DFT results

Y4Cu3AgSe8 (P3m1) was studied in HSE06 hybrid DFT, where its energy of mixing from YCuSe2 and YAgSe2 in the P3m1 structure equals 6.466 meV/atom.